crystal & symmetry & functional & result \\
\hline
LiInSi$_{2}$O$_{6}$ clinopyroxene & - & HSE06 & ΔH$_{f}$ -2.52 eV atom⁻¹ \\
Ti47ReIn16 & Cm & PBEsol & rigidity modulus 45 GPa; E 119 GPa \\